Relaxed structures from a DFT study of the etch step CF3I(g) → CF3 (on 1 Ga) + I (on 1 Ga), where the CF3 is held only through its F, with no bond from its C to the surface (CF3I breaking its C-I bond) on bare GaN(10-10)

They can include metastable forms, forms that only their symmetry keeps from distorting, and reference structures, such as a clean host or a free molecule. Many lattices were held, and may come from another functional. Learned potentials proposed many of the starting structures, and made any amorphous part.

A slab (1 C, 3 F, 48 Ga, 1 I and 48 N atoms), relaxed in r2SCAN+rVV10 with the first 48 atoms held:
101
Lattice="10.8451 0 0 -4.9375 9.0948 0 0 0 27.5" pbc="T T F"
N 8.517 0.959 6
N 0.464 2.475 6
N 3.256 3.991 6
N 6.048 5.507 6
N -2.005 7.022 6
N 0.787 8.538 6
Ga 1.319 0.9 6.248
Ga 4.111 2.416 6.248
Ga 6.903 3.932 6.249
Ga -1.15 5.448 6.248
Ga 1.642 6.963 6.248
Ga 4.434 8.479 6.248
Ga 6.825 0.746 6.797
Ga -1.228 2.262 6.797
Ga 1.564 3.777 6.797
Ga 4.356 5.293 6.797
Ga -3.697 6.809 6.797
Ga -0.904 8.325 6.797
N 3.105 0.939 6.881
N 5.897 2.455 6.882
N -2.155 3.97 6.882
N 0.637 5.486 6.881
N 3.429 7.002 6.881
N -4.624 8.518 6.881
N 7.118 0.207 8.729
N -0.935 1.723 8.729
N 1.857 3.238 8.729
N 4.649 4.754 8.729
N -3.404 6.27 8.729
N -0.612 7.786 8.729
Ga -0.011 0.02 8.779
Ga 2.781 1.536 8.779
Ga 5.574 3.052 8.779
Ga -2.48 4.567 8.779
Ga 0.313 6.083 8.779
Ga 3.105 7.599 8.779
N 1.699 0.199 9.649
Ga 8.215 1.515 9.622
N 4.491 1.715 9.649
Ga 0.163 3.03 9.622
N 7.283 3.232 9.65
Ga 2.955 4.546 9.622
N -0.77 4.747 9.649
Ga 5.747 6.062 9.622
N 2.023 6.262 9.649
Ga -2.306 7.577 9.622
N 4.815 7.778 9.649
Ga 0.486 9.093 9.622
Ga 1.399 0.754 11.513
N 8.518 0.956 11.484
Ga 4.189 2.272 11.513
N 0.466 2.472 11.482
Ga 6.979 3.79 11.512
N 3.259 3.99 11.483
Ga -1.074 5.309 11.505
N 6.052 5.508 11.482
Ga 1.719 6.825 11.509
N -2.004 7.021 11.477
Ga 4.514 8.333 11.516
N 0.783 8.536 11.481
Ga 6.804 0.776 12.353
N 3.089 0.97 12.41
Ga -1.241 2.287 12.354
N 5.885 2.482 12.412
Ga 1.551 3.803 12.353
N -2.162 3.995 12.408
Ga 4.343 5.327 12.354
N 0.622 5.506 12.406
Ga -3.707 6.847 12.365
N 3.412 7.027 12.411
Ga -0.932 8.356 12.364
N -4.639 8.547 12.411
N -3.388 6.253 14.233
N -0.603 7.765 14.231
N 7.133 0.181 14.251
N -0.914 1.704 14.258
Ga 5.59 3.018 14.348
N 1.865 3.212 14.257
Ga 8.363 4.542 14.313
N 4.665 4.729 14.252
Ga 0.34 6.074 14.308
Ga 3.124 7.568 14.347
Ga -4.909 9.079 14.35
Ga 2.794 1.485 14.35
Ga 5.34 0.138 14.886
Ga 8.138 1.659 14.886
Ga 0.086 3.176 14.895
Ga 2.879 4.691 14.888
Ga 5.677 6.212 14.883
Ga -2.362 7.683 15.028
N 4.815 7.786 15.149
N 1.704 0.195 15.171
N 4.489 1.718 15.152
N 7.287 3.239 15.153
N -0.779 4.772 15.166
N 2.016 6.265 15.153
I -1.561 6.257 17.34
F -3.673 7.92 18.584
F -1.765 8.942 18.574
C -2.361 7.764 18.758
F -2.143 7.369 20.016

A slab (1 C, 3 F, 48 Ga, 1 I and 48 N atoms), relaxed in r2SCAN+rVV10 with the first 48 atoms held:
101
Lattice="10.8451 0 0 -4.9375 9.0948 0 0 0 27.5" pbc="T T F"
N 8.517 0.959 6
N 0.464 2.475 6
N 3.256 3.991 6
N 6.048 5.507 6
N -2.005 7.022 6
N 0.787 8.538 6
Ga 1.319 0.9 6.248
Ga 4.111 2.416 6.248
Ga 6.903 3.932 6.249
Ga -1.15 5.448 6.248
Ga 1.642 6.963 6.248
Ga 4.434 8.479 6.248
Ga 6.825 0.746 6.797
Ga -1.228 2.262 6.797
Ga 1.564 3.777 6.797
Ga 4.356 5.293 6.797
Ga -3.697 6.809 6.797
Ga -0.904 8.325 6.797
N 3.105 0.939 6.881
N 5.897 2.455 6.882
N -2.155 3.97 6.882
N 0.637 5.486 6.881
N 3.429 7.002 6.881
N -4.624 8.518 6.881
N 7.118 0.207 8.729
N -0.935 1.723 8.729
N 1.857 3.238 8.729
N 4.649 4.754 8.729
N -3.404 6.27 8.729
N -0.612 7.786 8.729
Ga -0.011 0.02 8.779
Ga 2.781 1.536 8.779
Ga 5.574 3.052 8.779
Ga -2.48 4.567 8.779
Ga 0.313 6.083 8.779
Ga 3.105 7.599 8.779
N 1.699 0.199 9.649
Ga 8.215 1.515 9.622
N 4.491 1.715 9.649
Ga 0.163 3.03 9.622
N 7.283 3.232 9.65
Ga 2.955 4.546 9.622
N -0.77 4.747 9.649
Ga 5.747 6.062 9.622
N 2.023 6.262 9.649
Ga -2.306 7.577 9.622
N 4.815 7.778 9.649
Ga 0.486 9.093 9.622
Ga 1.39 0.769 11.495
N 8.519 0.952 11.479
Ga 4.188 2.271 11.508
N 0.463 2.479 11.479
Ga 6.973 3.793 11.51
N 3.261 3.987 11.478
Ga -1.072 5.302 11.51
N 6.054 5.517 11.489
Ga 1.719 6.829 11.509
N -2.002 7.018 11.474
Ga 4.515 8.332 11.511
N 0.774 8.539 11.489
Ga 1.544 3.824 12.35
Ga 6.805 0.773 12.355
N 3.075 0.944 12.418
Ga 9.593 2.301 12.352
N 5.878 2.477 12.405
N 8.666 3.999 12.398
Ga 4.345 5.325 12.357
N 0.623 5.525 12.399
Ga -3.682 6.834 12.388
N 3.419 7.029 12.406
Ga -0.933 8.326 12.39
N -4.612 8.547 12.419
N 9.922 1.674 14.217
N 1.888 3.205 14.213
N 7.134 0.174 14.255
Ga 2.859 1.545 14.268
Ga 5.596 3.014 14.341
Ga -2.457 4.546 14.336
N 4.666 4.722 14.254
Ga 0.317 6.049 14.339
N -3.374 6.289 14.262
Ga 3.12 7.556 14.343
N -0.644 7.77 14.267
Ga 5.846 9.048 14.272
Ga 5.35 0.114 14.903
Ga 8.141 1.66 14.883
Ga 0.109 3.126 14.917
Ga 2.873 4.686 14.885
Ga 5.692 6.182 14.905
N 4.499 1.703 15.143
N 7.286 3.236 15.132
N -0.751 4.708 15.085
N 2.015 6.26 15.136
N 4.819 7.76 15.144
N 1.671 0.251 15.275
Ga -2.276 7.519 15.281
C 1.433 0.692 16.561
F 0.733 2.022 16.588
F 2.505 0.967 17.291
F -4.343 9.056 17.284
I -1.917 6.769 17.653

A slab (1 C, 3 F, 48 Ga, 1 I and 48 N atoms), relaxed in r2SCAN+rVV10 with the first 48 atoms held:
101
Lattice="10.8451 0 0 -4.9375 9.0948 0 0 0 27.5" pbc="T T F"
N 8.517 0.959 6
N 0.464 2.475 6
N 3.256 3.991 6
N 6.048 5.507 6
N -2.005 7.022 6
N 0.787 8.538 6
Ga 1.319 0.9 6.248
Ga 4.111 2.416 6.248
Ga 6.903 3.932 6.249
Ga -1.15 5.448 6.248
Ga 1.642 6.963 6.248
Ga 4.434 8.479 6.248
Ga 6.825 0.746 6.797
Ga -1.228 2.262 6.797
Ga 1.564 3.777 6.797
Ga 4.356 5.293 6.797
Ga -3.697 6.809 6.797
Ga -0.904 8.325 6.797
N 3.105 0.939 6.881
N 5.897 2.455 6.882
N -2.155 3.97 6.882
N 0.637 5.486 6.881
N 3.429 7.002 6.881
N -4.624 8.518 6.881
N 7.118 0.207 8.729
N -0.935 1.723 8.729
N 1.857 3.238 8.729
N 4.649 4.754 8.729
N -3.404 6.27 8.729
N -0.612 7.786 8.729
Ga -0.011 0.02 8.779
Ga 2.781 1.536 8.779
Ga 5.574 3.052 8.779
Ga -2.48 4.567 8.779
Ga 0.313 6.083 8.779
Ga 3.105 7.599 8.779
N 1.699 0.199 9.649
Ga 8.215 1.515 9.622
N 4.491 1.715 9.649
Ga 0.163 3.03 9.622
N 7.283 3.232 9.65
Ga 2.955 4.546 9.622
N -0.77 4.747 9.649
Ga 5.747 6.062 9.622
N 2.023 6.262 9.649
Ga -2.306 7.577 9.622
N 4.815 7.778 9.649
Ga 0.486 9.093 9.622
Ga 1.397 0.756 11.512
N 8.519 0.956 11.484
Ga 4.187 2.273 11.512
N 0.465 2.472 11.484
Ga 6.978 3.788 11.512
N 3.256 3.988 11.484
Ga -1.072 5.304 11.512
N 6.047 5.504 11.48
Ga 1.72 6.823 11.511
N -2.004 7.019 11.479
Ga 4.513 8.334 11.514
N 0.789 8.538 11.48
Ga 6.807 0.778 12.354
N 3.089 0.965 12.411
Ga -1.245 2.293 12.355
N 5.881 2.48 12.413
Ga 1.546 3.81 12.354
N 8.675 3.995 12.408
Ga 4.339 5.326 12.354
N 0.623 5.513 12.409
Ga -3.712 6.84 12.355
N 3.414 7.029 12.413
Ga -0.923 8.355 12.354
N -4.637 8.545 12.412
N 7.448 6.245 14.234
N -0.596 7.765 14.232
N 7.131 0.183 14.253
Ga 2.793 1.5 14.343
N -0.921 1.7 14.255
Ga 5.585 3.019 14.348
N 1.866 3.213 14.255
Ga 8.375 4.541 14.336
N 4.661 4.73 14.253
Ga 0.33 6.058 14.338
Ga 3.122 7.569 14.348
Ga -4.926 9.085 14.342
Ga 5.34 0.143 14.886
Ga 8.134 1.664 14.887
Ga 0.076 3.186 14.885
Ga 2.873 4.693 14.889
Ga 5.668 6.211 14.885
Ga -2.369 7.692 14.927
N 1.697 0.202 15.159
N 4.483 1.719 15.161
N 7.278 3.24 15.153
N -0.78 4.764 15.154
N 2.018 6.27 15.157
N 4.814 7.788 15.16
I -2.256 7.571 17.732
F -0.005 5.751 18.234
F -1.9 4.709 18.298
C -1.263 5.818 18.634
F -1.291 5.951 19.961

A slab (1 C, 3 F, 48 Ga, 1 I and 48 N atoms), relaxed in r2SCAN+rVV10 with the first 48 atoms held:
101
Lattice="10.8451 0 0 -4.9375 9.0948 0 0 0 27.5" pbc="T T F"
N 8.517 0.959 6
N 0.464 2.475 6
N 3.256 3.991 6
N 6.048 5.507 6
N -2.005 7.022 6
N 0.787 8.538 6
Ga 1.319 0.9 6.248
Ga 4.111 2.416 6.248
Ga 6.903 3.932 6.249
Ga -1.15 5.448 6.248
Ga 1.642 6.963 6.248
Ga 4.434 8.479 6.248
Ga 6.825 0.746 6.797
Ga -1.228 2.262 6.797
Ga 1.564 3.777 6.797
Ga 4.356 5.293 6.797
Ga -3.697 6.809 6.797
Ga -0.904 8.325 6.797
N 3.105 0.939 6.881
N 5.897 2.455 6.882
N -2.155 3.97 6.882
N 0.637 5.486 6.881
N 3.429 7.002 6.881
N -4.624 8.518 6.881
N 7.118 0.207 8.729
N -0.935 1.723 8.729
N 1.857 3.238 8.729
N 4.649 4.754 8.729
N -3.404 6.27 8.729
N -0.612 7.786 8.729
Ga -0.011 0.02 8.779
Ga 2.781 1.536 8.779
Ga 5.574 3.052 8.779
Ga -2.48 4.567 8.779
Ga 0.313 6.083 8.779
Ga 3.105 7.599 8.779
N 1.699 0.199 9.649
Ga 8.215 1.515 9.622
N 4.491 1.715 9.649
Ga 0.163 3.03 9.622
N 7.283 3.232 9.65
Ga 2.955 4.546 9.622
N -0.77 4.747 9.649
Ga 5.747 6.062 9.622
N 2.023 6.262 9.649
Ga -2.306 7.577 9.622
N 4.815 7.778 9.649
Ga 0.486 9.093 9.622
Ga 1.395 0.762 11.501
N 8.517 0.957 11.484
Ga 4.196 2.28 11.505
N 0.466 2.476 11.484
Ga 6.977 3.793 11.512
N 3.262 3.992 11.482
Ga -1.073 5.307 11.511
N 6.053 5.514 11.484
Ga 1.718 6.829 11.51
N -2.004 7.021 11.476
Ga 4.503 8.333 11.506
N 0.781 8.54 11.483
Ga 1.548 3.821 12.349
Ga 6.803 0.776 12.359
N 3.091 0.962 12.395
Ga -1.248 2.298 12.355
N 5.883 2.483 12.412
N 8.674 3.997 12.405
Ga 4.347 5.33 12.359
N 0.624 5.517 12.402
Ga -3.694 6.839 12.383
N 3.413 7.03 12.414
Ga -0.929 8.338 12.381
N -4.635 8.544 12.397
N 1.878 3.221 14.242
N -3.384 6.257 14.247
N -0.607 7.763 14.242
N 7.129 0.182 14.257
Ga 2.854 1.555 14.279
N 9.921 1.696 14.253
Ga 8.372 4.544 14.333
N 4.667 4.733 14.256
Ga 0.33 6.065 14.332
Ga 5.847 9.062 14.283
Ga 5.596 3.024 14.351
Ga 3.115 7.565 14.353
N 1.734 0.142 14.889
Ga 5.337 0.126 14.903
Ga 8.131 1.661 14.895
Ga 0.097 3.164 14.896
Ga 2.881 4.698 14.893
Ga 5.691 6.201 14.905
N -0.77 4.749 15.107
N 4.496 1.72 15.156
N 7.285 3.24 15.155
N 2.015 6.266 15.157
Ga -2.297 7.571 15.173
N 4.811 7.775 15.157
F 0.39 2.92 17.149
C -0.279 4.012 17.721
I -2.146 7.385 17.682
F -1.443 3.591 18.148
F 0.466 4.466 18.699

A slab (1 C, 3 F, 48 Ga, 1 I and 48 N atoms), relaxed in r2SCAN+rVV10 with the first 48 atoms held:
101
Lattice="10.8451 0 0 -4.9375 9.0948 0 0 0 27.5" pbc="T T F"
N 8.517 0.959 6
N 0.464 2.475 6
N 3.256 3.991 6
N 6.048 5.507 6
N -2.005 7.022 6
N 0.787 8.538 6
Ga 1.319 0.9 6.248
Ga 4.111 2.416 6.248
Ga 6.903 3.932 6.249
Ga -1.15 5.448 6.248
Ga 1.642 6.963 6.248
Ga 4.434 8.479 6.248
Ga 6.825 0.746 6.797
Ga -1.228 2.262 6.797
Ga 1.564 3.777 6.797
Ga 4.356 5.293 6.797
Ga -3.697 6.809 6.797
Ga -0.904 8.325 6.797
N 3.105 0.939 6.881
N 5.897 2.455 6.882
N -2.155 3.97 6.882
N 0.637 5.486 6.881
N 3.429 7.002 6.881
N -4.624 8.518 6.881
N 7.118 0.207 8.729
N -0.935 1.723 8.729
N 1.857 3.238 8.729
N 4.649 4.754 8.729
N -3.404 6.27 8.729
N -0.612 7.786 8.729
Ga -0.011 0.02 8.779
Ga 2.781 1.536 8.779
Ga 5.574 3.052 8.779
Ga -2.48 4.567 8.779
Ga 0.313 6.083 8.779
Ga 3.105 7.599 8.779
N 1.699 0.199 9.649
Ga 8.215 1.515 9.622
N 4.491 1.715 9.649
Ga 0.163 3.03 9.622
N 7.283 3.232 9.65
Ga 2.955 4.546 9.622
N -0.77 4.747 9.649
Ga 5.747 6.062 9.622
N 2.023 6.262 9.649
Ga -2.306 7.577 9.622
N 4.815 7.778 9.649
Ga 0.486 9.093 9.622
Ga 1.401 0.756 11.513
N 8.519 0.958 11.485
Ga 4.191 2.273 11.513
N 0.468 2.474 11.482
Ga 6.981 3.792 11.512
N 3.26 3.991 11.484
Ga -1.072 5.311 11.505
N 6.054 5.509 11.482
Ga 1.721 6.826 11.51
N -2.002 7.022 11.477
Ga 4.516 8.335 11.515
N 0.785 8.538 11.482
Ga 6.806 0.778 12.354
N 3.091 0.971 12.411
Ga -1.239 2.289 12.355
N 5.887 2.484 12.411
Ga 1.552 3.805 12.353
N -2.16 3.996 12.408
Ga 4.345 5.329 12.354
N 0.623 5.508 12.408
Ga -3.705 6.85 12.364
N 3.413 7.029 12.412
Ga -0.93 8.358 12.366
N -4.638 8.55 12.411
N -3.385 6.257 14.231
N -0.6 7.768 14.233
N 7.136 0.184 14.253
N -0.911 1.706 14.259
Ga 5.593 3.021 14.347
N 1.867 3.215 14.259
Ga 8.365 4.545 14.311
N 4.668 4.732 14.252
Ga 0.344 6.076 14.311
Ga 3.127 7.57 14.348
Ga 2.797 1.488 14.351
Ga -4.906 9.081 14.35
Ga 5.343 0.141 14.888
Ga 8.14 1.662 14.888
Ga 0.089 3.177 14.897
Ga 2.883 4.693 14.89
Ga 5.68 6.214 14.883
Ga -2.359 7.686 15.029
N 4.818 7.788 15.15
N 1.706 0.198 15.171
N 4.491 1.721 15.152
N 7.29 3.243 15.152
N -0.778 4.774 15.167
N 2.019 6.267 15.154
I -1.585 6.241 17.334
F -3.735 7.873 18.55
F -1.841 8.919 18.573
C -2.424 7.733 18.745
F -2.222 7.339 20.005

A slab (1 C, 3 F, 48 Ga, 1 I and 48 N atoms), relaxed in r2SCAN+rVV10 with the first 48 atoms held:
101
Lattice="10.8451 0 0 -4.9375 9.0948 0 0 0 27.5" pbc="T T F"
N 8.517 0.959 6
N 0.464 2.475 6
N 3.256 3.991 6
N 6.048 5.507 6
N -2.005 7.022 6
N 0.787 8.538 6
Ga 1.319 0.9 6.248
Ga 4.111 2.416 6.248
Ga 6.903 3.932 6.249
Ga -1.15 5.448 6.248
Ga 1.642 6.963 6.248
Ga 4.434 8.479 6.248
Ga 6.825 0.746 6.797
Ga -1.228 2.262 6.797
Ga 1.564 3.777 6.797
Ga 4.356 5.293 6.797
Ga -3.697 6.809 6.797
Ga -0.904 8.325 6.797
N 3.105 0.939 6.881
N 5.897 2.455 6.882
N -2.155 3.97 6.882
N 0.637 5.486 6.881
N 3.429 7.002 6.881
N -4.624 8.518 6.881
N 7.118 0.207 8.729
N -0.935 1.723 8.729
N 1.857 3.238 8.729
N 4.649 4.754 8.729
N -3.404 6.27 8.729
N -0.612 7.786 8.729
Ga -0.011 0.02 8.779
Ga 2.781 1.536 8.779
Ga 5.574 3.052 8.779
Ga -2.48 4.567 8.779
Ga 0.313 6.083 8.779
Ga 3.105 7.599 8.779
N 1.699 0.199 9.649
Ga 8.215 1.515 9.622
N 4.491 1.715 9.649
Ga 0.163 3.03 9.622
N 7.283 3.232 9.65
Ga 2.955 4.546 9.622
N -0.77 4.747 9.649
Ga 5.747 6.062 9.622
N 2.023 6.262 9.649
Ga -2.306 7.577 9.622
N 4.815 7.778 9.649
Ga 0.486 9.093 9.622
Ga 1.4 0.758 11.512
N 8.52 0.959 11.483
Ga 4.19 2.276 11.512
N 0.467 2.475 11.483
Ga 6.981 3.791 11.513
N 3.259 3.992 11.483
Ga -1.069 5.307 11.512
N 6.051 5.508 11.48
Ga 1.721 6.826 11.511
N -2.001 7.022 11.479
Ga 4.515 8.337 11.514
N 0.789 8.54 11.481
Ga 6.808 0.781 12.353
N 3.092 0.969 12.412
Ga -1.243 2.296 12.354
N 5.884 2.484 12.413
Ga 1.549 3.813 12.353
N -2.167 3.998 12.409
Ga 4.341 5.33 12.353
N 0.626 5.516 12.41
Ga -3.709 6.844 12.356
N 3.415 7.032 12.413
Ga -0.922 8.358 12.357
N -4.636 8.548 12.411
N -3.391 6.251 14.233
N -0.594 7.768 14.237
N 7.134 0.188 14.253
Ga 2.798 1.506 14.344
N -0.919 1.706 14.252
Ga 5.591 3.025 14.347
N 1.871 3.22 14.253
Ga -2.466 4.546 14.335
N 4.665 4.735 14.251
Ga 0.334 6.063 14.341
Ga 3.125 7.574 14.349
Ga -4.923 9.091 14.34
Ga 5.344 0.148 14.886
Ga 8.138 1.67 14.887
Ga 0.081 3.19 14.883
Ga 2.877 4.699 14.887
Ga 5.674 6.217 14.882
Ga -2.368 7.699 14.935
N 1.7 0.208 15.159
N 4.488 1.725 15.159
N 7.282 3.246 15.158
N -0.776 4.767 15.154
N 2.021 6.275 15.161
N 4.818 7.793 15.156
I -2.275 7.444 17.749
F -2.009 4.548 18.164
F -0.086 5.539 18.217
C -1.354 5.618 18.578
F -1.424 5.684 19.909
